r²SCAN gives LaScPd2Sn2 (space group P-3m1) a states at Fermi level with spin-orbit coupling of 0.35 per eV per atom.
r2SCAN+rVV10 predicts that TaS4At (space group P-1) has a states at Fermi level with spin-orbit coupling of 0.04 per eV per atom.
r²SCAN predicts that WCo2Ir (space group Cmcm) has a states at Fermi level with spin-orbit coupling of 0.48 per eV per atom and a cohesive energy with spin-orbit coupling of 5.91 eV/atom.
r2SCAN+rVV10 predicts that Sr2LaSnO (space group P4/mmm) has a states at Fermi level with spin-orbit coupling of 0.46 per eV per atom.
r²SCAN gives Cu5Au5Al2 (space group C2/m) a states at Fermi level with spin-orbit coupling of 0.31 per eV per atom.
r²SCAN gives TaRhGa2 (space group P4/mmm) a states at Fermi level with spin-orbit coupling of 0.32 per eV per atom.
r²SCAN predicts that YbHgO2 (space group R-3m) has a states at Fermi level with spin-orbit coupling of 0.41 per eV per atom.
r²SCAN gives Ti2Au8Zn (space group C2/m) a states at Fermi level with spin-orbit coupling of 0.41 per eV per atom.